compound & system & functional & remark & result \\
\hline
saddle point for O migration into the Si-terminated (021) surface of ZrSi$_{2}$ & axes c < a < b, the most weakly bound atom of an adsorbed layer of 9.8 O atoms/nm² (6 per cell), with the others left on the surface, between its most stable site up to 2.58 Å deep and that 2.58 to 5.16 Å deep & rev-vdW-DF2 & - & Δr$_{max}$ of the host atoms (due to all O in the cell) 1.14 angstrom; energy cost of the host-lattice distortion caused by all O atoms in the cell together 3.08 eV \\
transition state for diffusion of F into the Si/Ti-terminated C54-TiSi2(131) surface & axes a < b < c, the most weakly bound atom of an adsorbed layer of 5.4 F atoms/nm² (4 per cell), with the others left on the surface, between its most stable site up to 2.15 Å deep and that 2.15 to 4.3 Å deep & rev-vdW-DF2 & the saddle leads to a state with a displaced host atom & Δr$_{max}$ of the host atoms (due to all F in the cell) 0.73 angstrom; energy cost of the host-lattice distortion caused by all F atoms in the cell together 2.35 eV \\
subsurface N interstitial in NiAl(110) (Al/Ni termination) & the most weakly bound atom of an adsorbed layer of 5.7 N atoms/nm² (4 per cell), with the others left on the surface, most stable site 2.15 to 4.3 Å deep & rev-vdW-DF2 & - & Δr$_{max}$ of the host atoms (due to all N in the cell) 0.88 angstrom; energy cost of the host-lattice distortion caused by all N atoms in the cell together 2.85 eV \\
transition state for F diffusion into Si/Ti-terminated TiSi(210) & axes b < c < a, the most weakly bound atom of an adsorbed layer of 10.3 F atoms/nm² (10 per cell), with the others left on the surface, between its most stable site up to 2.15 Å deep and that 2.15 to 4.3 Å deep & rev-vdW-DF2 & - & Δr$_{max}$ of the host atoms (due to all F in the cell) 0.91 angstrom; energy cost of the host-lattice distortion caused by all F atoms in the cell together 4.33 eV \\
Ru(10$\bar{1}$0) with subsurface interstitial H & the most weakly bound atom of an adsorbed layer of 10.1 H atoms/nm² (7 per cell), with the others left on the surface, most stable site up to 2.15 Å deep & rev-vdW-DF2 & - & Δr$_{max}$ of the host atoms (due to all H in the cell) 0.13 angstrom; energy cost of the host-lattice distortion caused by all H atoms in the cell together 0.31 eV \\
B in-diffusion saddle point at the (100)-oriented Cu surface & 1.7 B atoms/nm², between its most stable site on the surface and that up to 2.15 Å deep & rev-vdW-DF2 & - & greatest distance moved by a host atom 1.07 angstrom; strain energy in the host matrix 0.99 eV \\